Simulation summary

crystal; symmetry; system; functional; isotropic part of the ¹⁷O hyperfine tensor [MHz]; anisotropic part b of the ¹⁷O hyperfine interaction (A∥ = a_iso + 2b) [MHz]; ¹⁷O NQCC [MHz]; spin-up minus spin-down electron count in the atom's Voronoi cell [electrons]
α-Al2O3; R-3c; Pt_Al, charge +2, spin 1/2, about C1 symmetry, nucleus: O with 4 Al at 1.84 to 2.05 Å, 3.46 Å from the atom with the most spin; DD-PBE0 on HSE06 geometries; -4.41; -5.45; 2.49; 0.029